{"compound": "Cu4La3Zn7", "space_group": "C2/m, No. 12", "system": "neutral point defect Zn(Cu) (5-fold site), cell size N_atoms = 28", "method": "r²SCAN", "average outward breathing displacement of the defect's nearest neighbours [Å]": 0.022, "maximum atomic displacement in the host lattice [Å]": 0.053}
{"compound": "Ti5CuSb2", "space_group": "C2/c", "system": "neutral Sb-on-Cu antisite, 32-atom cell", "method": "r²SCAN", "average outward breathing displacement of the defect's nearest neighbours [Å]": 0.083, "maximum atomic displacement in the host lattice [Å]": 0.093}
{"compound": "Nb2O6SrTi2", "space_group": "P4/mmm, No. 123", "system": "neutral point defect Ti(Nb), cell size N_atoms = 44", "method": "r²SCAN", "average outward breathing displacement of the defect's nearest neighbours [Å]": -0.052, "maximum atomic displacement in the host lattice [Å]": 0.073}
{"compound": "CNTi6", "space_group": "P-31c, No. 163", "system": "neutral point defect v(N), cell size N_atoms = 48", "method": "r²SCAN", "average outward breathing displacement of the defect's nearest neighbours [Å]": 0.010, "maximum atomic displacement in the host lattice [Å]": 0.027}
{"compound": "LaTeO4F", "space_group": "C2/m", "system": "neutral O vacancy (site 3 of 3), 28-atom cell", "method": "HSE", "average outward breathing displacement of the defect's nearest neighbours [Å]": -0.217, "maximum atomic displacement in the host lattice [Å]": 0.444}
{"compound": "Br6Cs2Po", "space_group": "Fm-3m, No. 225", "system": "neutral point defect v(Br), cell size N_atoms = 36", "method": "r²SCAN", "average outward breathing displacement of the defect's nearest neighbours [Å]": -0.196, "maximum atomic displacement in the host lattice [Å]": 0.196}
{"compound": "Mg2O7Zn5", "space_group": "Cm, No. 8", "system": "neutral point defect v(O) (site 5 of 7), cell size N_atoms = 28", "method": "HSE", "average outward breathing displacement of the defect's nearest neighbours [Å]": -0.152, "maximum atomic displacement in the host lattice [Å]": 0.167}
{"compound": "C4MoTiZr2", "space_group": "C2/m, No. 12", "system": "neutral point defect Zr(Ti), cell size N_atoms = 32", "method": "r²SCAN", "average outward breathing displacement of the defect's nearest neighbours [Å]": 0.060, "maximum atomic displacement in the host lattice [Å]": 0.065}